OH-covered am-Al2O3 in a rearranged geometry, with 0.9 × 10¹⁴ OH/cm² replaced by Cl, 1.11 nm² slab cell by HSE06//r2SCAN+rVV10 (remark: a rebuilt layer, which a real surface needn't reach; one patch of a glass that a learned potential made) => LUMO energy of the top half of the slab with respect to the vacuum level -2.03 eV
F/NH-terminated β-Si3N4(0001) surface (6.0 F and 6.0 NH per nm²) after replacement of 1.3 N atoms per nm² with 3 F each, 1.50 nm² slab cell by HSE06//r2SCAN+rVV10 (remark: a rebuilt layer, which a real surface needn't reach) => LUMO energy of the top half of the slab with respect to the vacuum level -1.24 eV